{"compound": "Cs4CoCl6", "space_group": "Cc, #9", "method": "r2SCAN+U+rVV10", "average QTAIM atomic volume of Cs [Å^3]": 39.1, "average QTAIM atomic volume of Co [Å^3]": 12.6, "average QTAIM atomic volume of Cl [Å^3]": 36.7}
{"compound": "RhPdZn2", "space_group": "P4/mmm, #123", "method": "r2SCAN", "average QTAIM atomic volume of Rh [Å^3]": 16.3, "average QTAIM atomic volume of Pd [Å^3]": 16.5, "average QTAIM atomic volume of Zn [Å^3]": 10.8}